First-principles data

Crystal; Space group; System; Functional; Remark; Result; measured
niobium tungsten selenide (NbWSe4); -; 2D slab, on the lattice of NbWS4; r2SCAN; -; density of states within about 0.2 eV of the Fermi energy 0.589 states/eV per atom; -
Li2IBr; No. 123; -; PET-OMat-S (machine-learned potential); -; volume 24.3 A^3/atom; -
TaSi5C6; No. 156; +1% biaxial strain in the (0001) plane; PET-OMat-S (machine-learned potential); -; "E_strained − E_unstrained 3.427 meV per atom; avg. in-plane stress (+ = tension) 4.816 GPa"; -
antifluorite Na2S; Fm-3m; +1.6% biaxial strain in the (001) plane, other dimensions held; LDA; -; min. optical phonon freq. at Γ (imag. as negative) 187.0 1/cm; -
Cr4S3Se3; No. 146; -0.8% uniaxial strain along [0001]; LAK; -; calculated energy gap 0.59 eV; -
wurtzite AlN; P63mc; +3.38% shear strain between [1-100] and [0001]; PBE; -; calculated energy gap 4.00 eV; unstrained AlN (wurtzite, P63mc): band gap = 6.2 eV (300 K, direct)
InSe; -; sheet, +1.5% biaxial strain in its plane; PBEsol; -; "directionally averaged hole effective mass (harmonic mean) 3.896 m_0; E_strained − E_unstrained 3.379 meV per atom; mean normal membrane stress (tension positive) 1.011 N/m"; -
alpha-Bi; -; -; vdW-DF; -; density of states within about 0.2 eV of the Fermi energy 0.111 states/eV per atom; -
hafnium zirconium oxide (HfZr3O8); No. 38; +1.5% uniaxial strain along [100]; PBEsol; -; "unit-cell edge length a 3.633 Å; b 7.092 Å; unit-cell edge length c 10.32 Å; density 7.247 g/cm³; average distance from each atom to its closest neighbor 2.070 Å; shortest Hf–X distance (X in the first shell) 2.056 Å"; -
SnSi2O6; No. 5; -; PBEsol; -; electron effective mass 0.57 m_0; -
magnesium cadmium tungsten telluride (Mg2CdWTe6); No. 44; -; r2SCAN; doubtful; density of states within about 0.2 eV of the Fermi energy 0.124 states/eV per atom; -
ZrSiC2; No. 186; +2.4% biaxial strain in the (0001) plane; HSEsol; -; calculated smallest direct gap 1.677 eV; -